Simulation summary

According to PBEsol, Ag4TeSe5 (space group I4/m) has a formation enthalpy of -0.05 eV per atom.
According to HSE03, intermetallic HfRuIrTl (space group F-43m) has a computed band gap E_g of 0.00 eV.